Calculations on orthorhombic Pb3Ho2Sn3S12 (Pmc2_1, No. 26) with DFT-r2SCAN yield a modulus of rigidity (G) of 32.3 GPa, an elastic modulus (E) of 81.3 GPa, a Poisson ratio of 0.26, a crystal density of 6.10 g/cc, a B of 55.8 GPa and a universal anisotropy of 0.07. As measured, Pb3Ho2Sn3S12 (orthorhombic) has a density of 6.222 g/cm³ (calculated from X-ray cell).